Task: estimate the r2SCAN+rVV10, from the Fermi surface result for Bi2ScU3Te3 (P63/mcm).
Answer: mean intraband plasma frequency 1.68 eV

Q: What does PBEsol, from the Fermi surface give for RbNb2O4 (Cmc21)?
A: The mean intraband plasma frequency is 2.21 eV.